* free-standing (-111) slab of monoclinic (P21/c) ZrO<sub>2</sub> with 6 cation layers, clean surfaces, 1 Ba substituting for Zr and 1 O vacancy per 44 Å² cell, dopants in the subsurface (second) cation layer: PBEsol on r²SCAN+rVV10 geometries (remark: not checked against measurements) solution energy per barium atom from rock-salt BaO, releasing monoclinic ZrO<sub>2</sub> 1.299 eV per Ba, E<sub>vac</sub> offset change vs. undoped film (dopant-side face − far face) -0.37 eV